Computed values

[CCSD(T)//ωB97X-D3(BJ)] gas-phase conversion of MoO₂Br₂ to MoO₂(SiCl₃)Br via silylation by SiHCl₃ with release of HBr (remark: not checked against measurements; its basis overbinds saddles with such heavy atoms, so the barrier is probably too low): 298 K activation enthalpy for the singlet channel measured from the separated-reactant asymptote = 169.7 kJ mol⁻¹
[PBE0-D3(BJ)//ωB97X-D3(BJ)] gas-phase reaction HCl + SiH3OSiOSiH3 → SiHCl(OSiH3)2, second reactant: a molecular model of a twofold Si, which is a silylene; surface modeled: silica (remark: not checked against measurements): 298 K activation enthalpy for the singlet channel measured from the separated-reactant asymptote = 27.7 kJ mol⁻¹